Cd₂Ni₃Pt₃ (Pmmm) by MACE-MPA-0 (machine-learned potential) → G_Hill 58.19 GPa, polycrystalline Young's modulus (Hill) 154.6 GPa, VRH Poisson's ratio 0.328, longitudinal wave speed c_L in a polycrystal 4.071 km s⁻¹, v_t (polycrystal) 2.059 km s⁻¹, Debye temperature from elastic wave velocities 279.2 K